Computed values

Task: estimate the Boltzmann equation in the hybrid HSE06 result for orthorhombic lanthanum lutetium oxide in #62 (temperature: 600).
Answer: mean width of the phonons, as a share of their frequency, at 600 K by the Boltzmann equation in HSE06 12.07 %

Q: What does Boltzmann equation in the hybrid HSE06 give for cubic Mg3NiO4 in #221 (temperature: 600)?
A: The mean width of the phonons, as a share of their frequency, at 600 K by the Boltzmann equation in HSE06 is 2.48 % and the share of the lattice thermal conductivity that is tunnelling between modes at 600 K by the Boltzmann equation in HSE06 is 5.11 %.